orthorhombic SrAu10Bi [Pmmm, No. 47] was studied in DFT-r2SCAN, where its optical reflectivity R at 450 nm equals 46 %, its optical reflectivity R at 550 nm equals 57 %, its optical reflectivity R at 633 nm equals 64 % and its optical reflectivity R at 650 nm equals 65 %. monoclinic C11H18O3 [P21, No. 4] was studied in r2SCAN with spin–orbit coupling, where its r2SCAN+SOC band gap equals 4.74 eV. Within DFT-r2SCAN, rhombohedral Zn5Se4S [R3m, No. 160] is found to have a compression modulus of 68 GPa. trigonal Mg2Pd3In [P-3m1, No. 164] was studied in DFT-r2SCAN, where its interband ε_2 at 0.5 eV equals 67, its interband ε_2 at 0.75 eV equals 17, its interband ε_2 at 1 eV equals 6.8, its interband ε_2 at 1.25 eV equals 3.9, its interband ε_2 at 1.5 eV equals 2.8 and its interband ε_2 at 2 eV equals 4.6. perovskite-type DyRh3B was studied in DFT-r2SCAN, where its elastic constant C11 equals 368 GPa, its elastic constant C12 equals 111 GPa and its elastic constant C44 equals 76.5 GPa. Within r2SCAN+rVV10, tetragonal Na2BaSnS4 [I-42m, No. 121] is found to have a S 3p-band center vs. VBM (occupied states) of -1.30 eV. monoclinic C4H8CuF2N2O2 [P21/c, No. 14] was studied in r2SCAN+rVV10, where its C 2p orbital occupancy per atom equals 2.4, its C 2p-band center vs. VBM (occupied states) equals -5.76 eV, its O 2p orbital occupancy per atom equals 5.0, its O 2p-band center vs. VBM (occupied states) equals -5.70 eV, its F 2p orbital occupancy per atom equals 5.7 and its F 2p-band center vs. VBM (occupied states) equals -4.28 eV. Within DFT-r2SCAN, tetragonal Fe3Co2 [P4/mmm, No. 123] is found to have an unscreened Drude plasma energy of 6.41 eV, a minimum unscreened ħω_p over polarizations of 6.32 eV, a lowest volume plasmon energy E_p of 8.88 eV, a −Re(ε)/Im(ε) at a wavelength of 633 nm of 0.02, a fraction of incident sunlight absorbed by an opaque specimen of 38 % and a luminous transmittance of a 10 nm thick film of 24 %. The 193Ir Mössbauer spectrum of Sr2ZnIrO6 [I4/m] was studied in DFT-r2SCAN, where its Ir isomer shift relative to Ir metal equals 0.85 mm/s. monoclinic RbBeP [C2/m, No. 12] was studied in r2SCAN+rVV10 shifted to the HSE06 gap, where its zero-frequency electronic refractive index equals 2.32, its high-frequency relative permittivity equals 5.37, its n at 589 nm equals 2.53, its long-wavelength birefringence equals 0.429, its 589 nm birefringence equals 0.621 and its Abbe number V_d equals 7.0. K4Cm2(CO3)3F4 [C2] was studied in DFT-r2SCAN, where its hole mass along an axis tilted 24° from [101] equals 5.8 m0 and its m_h* along b equals 5.8 m0. triclinic BAsO3 [P-1, No. 2] was studied in r2SCAN+rVV10, where its B 2p orbital occupancy per atom equals 1.0, its B 2p-band center vs. VBM (occupied states) equals -5.32 eV, its As 4s orbital occupancy per atom equals 1.4, its As 4s-band center vs. VBM (occupied states) equals -7.21 eV, its As 4p orbital occupancy per atom equals 1.7 and its As 4p-band center vs. VBM (occupied states) equals -4.12 eV. Within r2SCAN+rVV10 shifted to the HSE06 gap, C12H16CdK2N12O16 [C2/m] is found to have a direct optical absorption onset E_onset at 1 μm⁻¹ of 6.39 eV, a computed onset–gap separation (E_onset − E_gap) of 0.14 eV, a direct optical absorption onset E_onset at 10 μm⁻¹ of 6.48 eV, an optical absorption coefficient for vertical transitions at a wavelength of 589 nm of 0.00 per μm and a theoretical maximum power conversion efficiency of a 0.5 μm thick solar cell from direct absorption of 0.0 %. Within DFT-r2SCAN, tetragonal Zr4IrPd [P4/mcc, No. 124] is found to have an average Bader charge of Zr of 0.97 e, an average Bader charge of Ir of -2.24 e and an average Bader charge of Pd of -1.65 e. cubic ScMgCuAg [F-43m, No. 216] was studied in DFT-r2SCAN, where its wavelength of the dip in reflectivity equals 580 nm and its dip reflectance equals 46 %. orthorhombic LiYSiO4 [Pnma, No. 62] was studied in DFT-r2SCAN, where its Y 4d orbital occupancy per atom equals 1.1, its Y 4d-band center vs. VBM (occupied states) equals -2.68 eV, its Si 3p orbital occupancy per atom equals 0.9, its Si 3p-band center vs. VBM (occupied states) equals -3.60 eV, its O 2p orbital occupancy per atom equals 5.1 and its O 2p-band center vs. VBM (occupied states) equals -2.01 eV.